First-principles data

Q: What does r2SCAN+rVV10 give for the reaction O-H* + Hf(OMe)4 → O-Hf(OMe)3* + MeOH (first ligand exchange) on hydroxylated monoclinic HfO$_{2}$(-111) surface with terminal and bridging OH densities of 2.3 and 2.3 nm⁻², respectively (1.31 nm² supercell) (remark: not checked against measurements)?
A: The adsorption energy before reaction (negative if bound) is -4.21 eV, the reaction energy (from the separated reactants to the separated products) is -2.61 eV, the reaction energy (from the separated reactants to the separated products, at the best site found) is -3.05 eV, the reaction energy (from the separated reactants to the adsorbed products, before desorption) is -3.62 eV and the desorption energy of the gaseous product is 1.01 eV.

Q: What does r2SCAN+rVV10 give for the reaction Y-O-H* + Hf(NMe2)4 → Y-O-Hf(NMe2)3* + HNMe2 (next cycle's ligand exchange; following O-H* + YCp3 → O-Y(C5H5)2* + CpH and then O-Y(C5H5)2* + H2O → O-Y(C5H5)(OH)* + CpH and then O-Y(C5H5)(OH)* + H2O → O-Y(OH)2* + CpH; the grafted Y is bonded to three O and one OH of the surface) on α-cristobalite SiO$_{2}$(101) with 4.9 single Si-OH groups per nm² (1.63 nm² supercell) (remark: not checked against measurements; a surface group had already gained or lost an atom, unlike in the equation; the reference surface relaxed to a lower form; the starting fragment isn't quite the equation's)?
A: The adsorption energy before reaction (negative if bound) is -1.74 eV and the reaction energy (from the separated reactants to the adsorbed products, before desorption) is -2.47 eV.

Q: What does rev-vdW-DF2//r2SCAN+rVV10 give for the reaction Ru(EtCp)2 → Ru(EtCp)* + EtCp* (dissociative adsorption) on O(2×2)/Ru(0001) (θ = 0.25 ML, hcp hollow) (1.01 nm² supercell) (remark: not checked against measurements)?
A: The adsorption energy before reaction (negative if bound) is -1.25 eV, the reaction energy (from the separated reactants to the product) is -1.06 eV and the reaction energy (from the separated reactants to the product, at the best site found) is -1.47 eV.

Task: estimate the ωB97M-V//r2SCAN+rVV10 result for the reaction SiH4(g) → SiH3* + H* (dissociative adsorption; SiH3 goes to the N atom and H to the Al atom) at two bonded surface atoms (bare Al and bare N) on clean AlN(10-10) (1.23 nm² cell) (remark: not checked against measurements).
Answer: adsorption energy before reaction (negative if bound) -0.55 eV and reaction energy (from the separated reactants to the product) -2.61 eV

Task: estimate the HSE06-D3(BJ)//r2SCAN+rVV10 result for the reaction H(g) + Cl* → HCl(g) (abstraction by a radical) at a surface Si atom on Cl/Si(001)-(2×1) (2.36 nm² supercell) (remark: not checked against measurements).
Answer: adsorption energy before reaction (negative if bound) -0.02 eV, reaction energy (from the separated reactants to the separated products) -0.33 eV, reaction energy (from the separated reactants to the adsorbed products, before desorption) -0.54 eV and desorption energy of the gaseous product 0.21 eV

Task: estimate the RPBE//r2SCAN+rVV10 result for the reaction SiH4(g) → SiH3* + H* (dissociative adsorption) at the two atoms of one dimer (bare Si and bare Si) on clean Si(001)-(2×1) with a single substitutional P in the top layer, at the nearest equivalent site not directly bonded to the reaction site (2.36 nm² supercell) (remark: not checked against measurements).
Answer: adsorption energy before reaction (negative if bound) 0.04 eV and reaction energy (from the separated reactants to the product) -1.75 eV

Q: What does RPBE//r2SCAN+rVV10 give for the reaction GeH4(g) + H* → GeH3* + H2(g) (exchange with a surface group; the molecule's H atom bonds to the surface group's H atom, and the rest of the molecule stays on the surface) at a surface Ga atom on hydrogen-covered GaN(0001) (75% H coverage of the top-layer atoms, lateral cell area 1.05 nm²) (remark: not checked against measurements)?
A: The adsorption energy before reaction (negative if bound) is -0.06 eV, the reaction energy (from the separated reactants to the separated products) is -0.01 eV, the reaction energy (from the separated reactants to the adsorbed products, before desorption) is 0.02 eV and the desorption energy of the gaseous product is -0.03 eV.

Q: What does ωB97M-V//r2SCAN+rVV10 give for the ligand transfer F* + SiCl(CH3)3 → Cl* + SiF(CH3)3, which hands Cl to a top Hf atom (originally bonded to 6 F) on (100)-oriented HfF$_{4}$ surface (1.52 nm² supercell) (remark: not checked against measurements)?
A: The adsorption energy before reaction (negative if bound) is -1.18 eV, the reaction energy (from the separated reactants to the separated products) is -0.16 eV, the reaction energy (from the separated reactants to the adsorbed products, before desorption) is -1.21 eV and the desorption energy of the gaseous product is 1.05 eV.

Task: estimate the HSE06-D3(BJ)//r2SCAN+rVV10 result for the reaction SiH3Cl(g) → SiH2Cl* + H* (dissociative adsorption) at neighbouring atoms of two dimers in one row (bare Ge and bare Ge) on bare Si(001)-2×1 surface (2.36 nm² supercell) (remark: not checked against measurements).
Answer: adsorption energy before reaction (negative if bound) -0.54 eV

Q: What does HSE06-D3(BJ)//r2SCAN+rVV10 give for the reaction Ga(CH3)3(g) → Ga(CH3)2* + CH3* (dissociative adsorption) at two bonded surface atoms (bare Ge and bare Ge) on otherwise H-saturated Ge(110) (1.36 nm² supercell) (remark: not checked against measurements)?
A: The adsorption energy before reaction (negative if bound) is -0.71 eV and the reaction energy (from the separated reactants to the product) is -2.28 eV.

Task: estimate the RPBE//r2SCAN+rVV10 result for the etch step *Al + *OH + HBr(g) → *Al-Br + H2O(g) (HBr turning OH into H2O; once the site has reacted with 1 HBr) on adsorbate-free α-Al$_{2}$O$_{3}$(0001) (cell area 1.37 nm²) (remark: not checked against measurements).
Answer: adsorption energy before reaction (negative if bound) -0.48 eV, reaction energy (from the separated reactants to the separated products) -0.14 eV, reaction energy (from the separated reactants to the adsorbed products, before desorption) -0.78 eV and desorption energy of the gaseous product 0.64 eV

Task: estimate the RPBE//r2SCAN+rVV10 result for the etch step *Mo + *OH + HCl(g) → *Mo-Cl + H2O(g) (HCl turning OH into H2O; once the site has reacted with 1 HCl) on Mo(110), with half a layer of O in threefold hollows (2×1) (1.12 nm² supercell) (remark: not checked against measurements).
Answer: adsorption energy before reaction (negative if bound) -0.08 eV, reaction energy (from the separated reactants to the separated products) -0.34 eV, reaction energy (from the separated reactants to the separated products, at the best site found) -0.63 eV and reaction energy (from the separated reactants to the adsorbed products, before desorption) -0.52 eV